First-principles data

[DFT (r2SCAN)] V on Ta's site in amorphous Ir45Ta55, mean over sites (remark: not checked against measurements; a learned potential made the glass; only 2 sites gave a value; sites were chosen for an easy hop of the host's atom): dopant–vacancy pair binding energy, adjacent Ta vacancy, positive if attractive = -0.61 eV, vacancy-mediated migration barrier into an adjacent Ta vacancy = 0.61 eV
[r²SCAN+rVV10] bare (010) facet of β-phase Ga2O3, band of the antisymmetric Mo-O stretch of O bonded to Ga and Mo (mixed with the Ga-O stretch of O bonded to Ga and Mo; one mode per cell) at the reacting site after the step MoO2Cl2 → MoO2Cl* + Cl*, cell covering 1.4 square nanometres (remark: not checked against measurements; other bonds also changed, which the equation doesn't show; the product may have lower forms): absolute IR intensity A per cell (E-field perpendicular to the surface) = 27 km/mol
[RPBE] diffusion of Cl along the Σ9 (221)[1-10] symmetric tilt grain boundary of fcc Cu (remark: the same calculation in r2SCAN missed its lab check; may depend on the cell's width): activation energy in the easiest direction minus the bulk value = -0.67 eV, E_a,gb(min) − E_a,bulk + ΔE_seg = -1.36 eV
[r²SCAN on PBEsol geometries] aluminum (Al) [#225], random distribution of Ar on the Al sublattice, c = 5.8/100 per lattice site (remark: the lattice partly rebuilt itself on relaxing; a cell changed shape, which a film might not allow): density of states at the Fermi level = 0.38 states/(eV atom)
[hybrid DFT (HSE06)] Ga substituting for Al near the interface of Al2O3 on Al0.25Ga0.75N(0001), 4.8 Å into the amorphous Al2O3 from interface 2, the N face, (000-1), of Al0.25Ga0.75N against Al2O3, at a site bonded to 5 O, Fermi level at the VBM of Al0.25Ga0.75N, against α-Ga and fcc Al (remark: one site in one model; a hybrid's energy for a metal is a doubtful reference; not checked against measurements): E_f (q = 0) = 3.16 eV
[RPBE//rev-vdW-DF2] Si3H8* → SiH3SiHSiH3* + H* on the Si-terminated CoSi2(111) surface with 3.6 CO/nm² preadsorbed, 1.12 nm² of surface per periodic cell (remark: not checked against measurements; an adsorbed state may be short-lived): energy of reaction with all species adsorbed separately = -0.23 eV
[LAK on r²SCAN geometries] amorphous In-Ga-O with In:Ga = 1:1, O atom (bonded to 2 In and 2 Ga; 2.85 Å from the defect) at interstitial H (charge -1; as H on metal; nearest metals Ga at 1.5 Å, In at 2.0 Å, In at 2.8 Å, Ga at 3.1 Å and In at 3.5 Å) (remark: such values missed their lab check; a learned potential made the glass; usually not the lowest form at this charge): ¹⁷O C_Q = 1.97 MHz
[HSE06 on r²SCAN geometries] amorphous In-Ga-Zn oxide (In:Ga:Zn = 5:1:6), Zn atom (bonded to 4 O; to 5 O without the defect; 3.87 Å from the defect) at an O vacancy holding one H (charge +1; as H on metal; the missing O was bonded to 2 In and 2 Zn; nearest metals Zn at 2.0 Å, In at 2.1 Å, In at 2.1 Å, Ga at 3.7 Å and Ga at 3.7 Å) (remark: such values missed their lab check; a learned potential made the glass; includes a lasting rearrangement of the glass): QCC C_Q for Zn-67 = 26.1 MHz
[PBEsol (partly with r²SCAN force constants) + T-matrix and Boltzmann transport] wurtzite aluminum nitride, substitutional nickel impurity at the aluminum site, charge state -2, 1 unpaired electron, free-carrier scattering neglected, defect concentration 1 × 10²⁰ cm⁻³ (remark: the same calculation in r2SCAN missed its lab check on dopants that give free carriers; the defect's scattering is probably a little low; leaves out scattering by the defect's spin or reorientation; sensitive to a small gap between the defect's levels): average phonon-defect scattering rate at 2 THz due to force-constant changes only = 0.84 ns⁻¹, average phonon-defect scattering rate at 3 THz due to force-constant changes only = 7.1 ns⁻¹, average phonon-defect scattering rate at 4 THz due to force-constant changes only = 200 ns⁻¹, average phonon-defect scattering rate at 6 THz due to force-constant changes only = 130 ns⁻¹, average phonon-defect scattering rate at 8 THz due to force-constant changes only = 130 ns⁻¹, average phonon-defect scattering rate at 12 THz due to force-constant changes only = 120 ns⁻¹
[ωB97M-V//ωB97X-D3(BJ)] gaseous Ru(cyclo[C(CH2)CHCHCHCH])(MeCp): 2S + 1 of the lowest-energy spin state = 2
[r²SCAN+rVV10] amorphous Hf2Si2O5N2, reaction Si-N + H2 → Si-H + H-N of one molecule with one Si-N bond, at one 1.68 Å bond picked for a low transition state, with the attacked Si bonded to 2 O and 2 N, and the leaving N to 2 Si and 1 Hf at angles of 121° and 128° to the bond (remark: this method missed its lab check on reaction energies; a learned potential made the glass; other bonds change too; the search is unsure in glasses with a metal; the attacked bond doesn't fully break): reaction free energy (25 °C, 1 bar of each gas) = 0.91 eV, reaction free energy (400 °C, 1 bar of each gas) = 1.41 eV, reaction free energy (900 °C, 1 bar of each gas) = 2.09 eV
[DFT (r2SCAN)] Nb4N3 [I4/mmm], Mg migration by the interstitial mechanism: Bader charge of Mg in the lowest-energy configuration = 1.49 e, Mg magnetic moment in the lowest-energy configuration = 0 Bohr magnetons, relaxation volume in the lowest-energy state = 14.9 Å³, shortest Mg-N distance in the lowest-energy state = 2.25 Å, shortest Mg-Nb distance in the lowest-energy state = 2.32 Å